{"compound": "LiPb(10-11)/YCuS2(100) interface", "method": "r2SCAN+rVV10", "remark": "this method failed a lab check: work of separation", "work of separation [J/m2]": 0.72}